DFT results

[DFT (r2SCAN)] Cu (fcc) sigma-3 (112)[11̄0] symmetric tilt grain boundary containing Mo, area per solute atom of 0.63 nm² (remark: this method missed its lab check): segregation energy from a substitutional site in bulk Cu (negative if bound) (most stable site) = -0.22 eV
[DFT-PBEsol] sodium at the coincidence-lattice interface of copper (111) with the nitrogen-terminated (111) face of TiN, area per solute 0.66 nm², supercell with 4:3 surface cells, rotation angle 30°, in-plane strains in TiN of -2.4% and -2.4% (remark: not checked against measurements; an idealized interface, with no sites tried inside the TiN; the two sides sheared, so it depends on the coverage): segregation energy from a substitutional site in bulk Cu (negative if bound) (most stable site) = -1.09 eV
[DFT-PBEsol] Rh at the coincidence interface of Cu(111) with Ru(0001), one solute atom per 0.72 nm², matched at 13:12 surface cells, rotated by 16.1°, Ru strained by -2.7% and -2.7% (remark: not checked against measurements; an idealized interface, with no sites tried inside the Ru): segregation energy from a substitutional site in bulk Cu (negative if bound) (most stable site) = -0.08 eV